Simulation summary

* W-Mn-Pt compound WMnPt6 (space group P4/mmm, no. 123): DFT-r2SCAN formation energy -0.35 eV per atom
* MgFeC2O6 (space group R-3, no. 148): r2SCANh band gap by r2SCANh 2.87 eV, excess of the least direct gap over the band gap by r2SCANh 0.00 eV
* terbium bismuth telluride TbBiTe3 (space group R3m, no. 160): r2SCAN+rVV10 formation energy -0.95 eV per atom
* TlSc24In7S48 (space group R3): r2SCANh calculated band gap with spin-orbit coupling 1.94 eV, density 3.51 g/cm³, energy above competing phases 53 meV/atom